Computed values

When the Li_Ga–Mn_Ga center in gallium nitride (GaN) (charge 0, spin 1, about Cs symmetry, nucleus: Li with 4 N at 1.98 to 2.27 Å, part of the defect, 3.24 Å from the atom with the most spin) is calculated with DFT-HSE06, the ⁷Li principal hyperfine coupling constant of smallest magnitude is -0.01 MHz, the intermediate-magnitude principal value of the ⁷Li hyperfine tensor is -0.14 MHz and the ⁷Li principal hyperfine coupling constant of largest magnitude is 2.62 MHz.